Q: What does r2SCAN+rVV10 give for non-crystalline As0.11Sb0.17Se0.61S0.11?
A: The ⟨CN⟩ is 2.290 and the per-atom formation energy is -0.059 eV per atom.